DFT results

| compound | symmetry | system | method | remark | result | expt. |
|---|---|---|---|---|---|---|
| freestanding ZrO2 membrane with (201) faces and 7 cation layers, derived from the antipolar orthorhombic Pbca polymorph | - | hkl relative to a 10.1 Å × 5.3 Å × 5.1 Å cell, unpassivated | r2SCAN+rVV10 | not checked against measurements | surface energy (mean of both faces) 1.7 J/m2; energy relative to the bulk monoclinic (P21/c) phase 607.7 meV per cation; energy of the crystal that it was cut from relative to the bulk monoclinic (P21/c) phase 21.0 meV per cation; magnitude of the difference between its faces' vacuum levels 0.00 eV | - |
| cubic Mo | Im-3m, cubic | (5 3 3) slab, stepped surface with (211) terraces, unreconstructed | RPBE on rescaled PBEsol geometries | not checked against measurements | surface energy 2.8 J/m2 | Mo (Im-3m): mean surface energy = 2.6 J/m² |
| isolated AlN(10-10) slab of 6 cation planes built from the P6_3mc wurtzite phase | - | 3×2 in-plane supercell, unpassivated | one-shot HSE06 on r2SCAN+rVV10 orbitals and geometries | not checked against measurements | surface energy (mean of both faces) 2.4 J/m2; energy relative to the bulk wurtzite (P63mc) phase 378.9 meV per cation | - |
| freestanding HfO2 membrane with (100) faces and 5 cation layers, derived from the tetragonal P42/nmc polymorph | - | hkl relative to a 3.6 Å × 3.6 Å × 5.2 Å cell, unpassivated | one-shot HSE06 on r2SCAN+rVV10 orbitals and geometries | not checked against measurements | surface energy (mean of both faces) 1.6 J/m2; energy relative to the bulk monoclinic (P21/c) phase 893.3 meV per cation; energy of the crystal that it was cut from relative to the bulk monoclinic (P21/c) phase 155.5 meV per cation | - |
| C2/m β-Ga2O3 as a free-standing (001) film of 6 cation layers | - | indices based on a 12.2 × 3.0 × 5.8 Å unit cell, 2×1 supercell, coverage of 5 H2O per 37 Å² on each side | one-shot HSE06 on r2SCAN+rVV10 orbitals and geometries | the same calculation in r2SCAN+rVV10 missed its lab check | surface energy (mean of both faces, relative to the crystal and free H2O at 0 K) -0.9 J/m2; energy change from the bare film (per H2O taken up, negative if favorable) -1.080 eV | - |
| a free-standing (10-10) film of 5 cation layers cut from wurtzite (P63mc) ZnO | - | bare | PBEsol on r2SCAN+rVV10 geometries | not checked against measurements | surface energy (mean of both faces) 1.0 J/m2; energy relative to the bulk wurtzite (P63mc) phase 209.7 meV per cation; magnitude of the difference between its faces' vacuum levels 0.01 eV | - |
| orthorhombic Rh2Si | Pnma, orthorhombic | (1 0 0) slab, outer planes as cut: Rh/Si/Si/Rh at depths of 0.0/0.3/0.7/1.0 Å, axes: 5.5 × 3.9 × 7.4 Å | r2SCAN+rVV10//rev-vdW-DF2 | not checked against measurements | surface energy (at mid-range chemical potentials) 2.3 J/m2 | - |
| anatase TiO2 (001) (bulk I41/amd, free-standing slab, 6 cation layers) | - | bare surfaces | one-shot HSE06 on r2SCAN+rVV10 orbitals and geometries | not checked against measurements | surface energy (mean of both faces) 1.1 J/m2 | - |
| orthorhombic NiSi | Pnma, orthorhombic | (1 1 0) slab, outer planes as cut: Si/Si/Ni2/Si at depths of 0.0/0.4/0.9/1.4 Å, axes: 5.2 × 3.4 × 5.6 Å | rev-vdW-DF2 | not checked against measurements | surface energy (at mid-range chemical potentials) 1.8 J/m2; surface energy (Si-poor limit) 1.9 J/m2; surface energy (Si-rich limit) 1.8 J/m2 | - |
| isolated slab with 12 metal-atom layers built from bulk ferroelectric Pca21 Hf0.5Zr0.5O2 in the (101) orientation | - | spontaneous polarization along c, Hf and Zr on alternating atomic planes, 1 F⁻ per 37 Å² added at the positive surface with an equal number of O exchanged for F at the negative one | one-shot HSE06 on r2SCAN+rVV10 orbitals and geometries | not checked against measurements | surface energy (mean of both faces, relative to the crystal and free HF and H2O at 0 K) 1.0 J/m2; energy relative to the bulk monoclinic (P21/c) phase and free HF and H2O at 0 K 251.8 meV per cation; energy of the crystal that it was cut from relative to the bulk monoclinic (P21/c) phase 66.1 meV per cation; energy change from the bare film (per pair of charges put on the faces, taking up HF and giving off H2O, negative if favorable) -4.278 eV; change in ionisation energy from the bare film (from the bulk band edge, mean of both faces) 0.50 eV | - |
| tetragonal WSi2 | I4/mmm, tetragonal | (1 0 2) slab, outer planes as cut: Si/W/Si/Si at depths of 0.0/0.4/0.8/1.2 Å, axes: 3.2 × 3.2 × 7.9 Å | optB88-vdW//rev-vdW-DF2 | not checked against measurements | surface energy 2.3 J/m2 | - |
| orthorhombic RhSi | Pnma, orthorhombic | (2 0 1) slab, outer planes as cut: Si/Si/Rh/RhSi at depths of 0.0/0.4/0.7/1.0 Å, axes: 5.6 × 3.1 × 6.4 Å | r2SCAN+rVV10//rev-vdW-DF2 | not checked against measurements | surface energy (at mid-range chemical potentials) 2.8 J/m2 | - |